Computed values

At the DFT (PBE) level, PbGeO4(010) surface in Cmmm (13.7 Å thick film) shows a mean nearest-neighbor separation of 1.981 Å, a height difference between the highest and lowest nuclei in the film of 12.88 Å and a closest atom–atom distance of 1.887 Å.
According to DFT (PBEsol), Al2GaNP2(11-20) surface in P3m1 (7.3 Å thick film) has a mean nearest-neighbor separation of 2.097 Å, a height difference between the highest and lowest nuclei in the film of 6.303 Å and a closest atom–atom distance of 1.810 Å.